DFT results

Formula, Symmetry, Case, Method, Remark, Electron effective mass [m_e]
ScInGa2O6, Cm, +3% (001) biaxial strain, DFT-PBE, -, 0.30
InGaAl2AsP2Sb, Pm, shear strain of +2.25% between the [001] and [010] directions, WC, doubtful: the gap is so narrow that the bands may be inverted, 0.12
Be2MgZn2O5, Cm, -, DFT-PBEsol, -, 0.35
HgF2, Fm-3m, at 2.5 GPa, DFT (LDA), -, 0.27
CdCl2, -, sheet, PBEsol+D3, -, 0.44
CsBiF6, R-3, -, RPBE, -, 1.85
Sb2SSeI2, Pmn2_1, -2% (001) biaxial strain, PBEsol+D3(BJ), -, 0.26
ScInN2, Amm2, -, DFT-PBEsol, -, 0.36